DFT results

When the neutral Fe self-interstitial (Fe_i) in Fe1 Na4 O3 (space group Cc, no. 9) (48-atom cell) is calculated with GGA-PBEsol, the maximum displacement of a host atom from its unrelaxed position is 2.513 Å.
When the (010) surface of Ga4AlAs5 (space group Cm) (8.1 Å film) is calculated with r²SCAN, the conduction band minimum below the vacuum level is 3.96 eV.
When an Ir substitutional on Pd (Ir_Pd) in F5 Pd1 Sr1 (space group C2/c, no. 15) (1 in 4) is calculated with r²SCAN+D3(BJ)-ATM, the total spin moment m_s of the cell is 1 μB and the max. atomic spin moment m_s is 0.383 μB.
When the (11-20) surface of Ba1 Ga1 Pd1 Sr1 (space group R3m, no. 160) (6.7 Å film) is calculated with rev-vdW-DF2, the density of states within about 0.2 eV of the Fermi energy is 0.986 states/eV per atom.
When a N substitutional on O (N_O) (site 6 of 7) in Mo1 O7 Se1 Zn2 (space group P2_1, no. 4) (1 in 28) is calculated with HSE, the calculated widest DOS gap near the Fermi level E_F is 2.386 eV, the calculated occupied-unoccupied gap is 2.276 eV, the total spin moment m_s of the cell is 1 μB and the max. atomic spin moment m_s is 0.644 μB.
We ran GGA-PBEsol on a (110) slab of Pd2 Pt3 (about 8 Å thick ({100} on the underlying cubic axes), with Cu for the outermost Pd) and found that its workfunction is 5.37 eV.
When a neutral Ag-on-Ga antisite (5-fold site) in Sr2AgZn4Ga3 (space group P-4m2) (30-atom cell) is calculated with r²SCAN, the density of states within about 0.4 eV of the Fermi energy is 0.378 states/eV per atom.
We ran GGA-PBEsol on the (010) surface of Bi1 Fe1 O6 Pb2 (space group C2/m, no. 12) (11.3 Å film) (remark: not the ground state) and found that its conduction band minimum below the vacuum level is 5.04 eV.
We ran GGA-PBEsol on a Bi substitutional on Pb (Bi_Pb) (site 2 of 7) in Pb7 Se3 Te4 (space group Cm, no. 8) (1 in 21) and found that its average nearest-neighbor distance at the 6-coordinate dopant site is 3.064 Å and its change in average atomic volume is -0.071 %.
We ran r²SCAN+rVV10 on the neutral Sn self-interstitial (Sn_i) in Mn1 Sn1 Sr1 (space group P4/nmm, no. 129) (24-atom cell) and found that its total spin moment m_s of the cell is 0.065 μB and its max. atomic spin moment m_s is 4.279 μB.
We ran GGA-PBEsol on the (10-10) surface of Ag2 Cr2 Se6 Ti1 (space group P-31m, no. 162) (5.4 Å film) and found that its workfunction is 5.04 eV.
We ran r²SCAN on a (001) slab of La2 O1 Sn1 (about 9 Å thick (on the ordered crystal's own axes), with Pr for the outermost La) and found that its workfunction is 3.45 eV.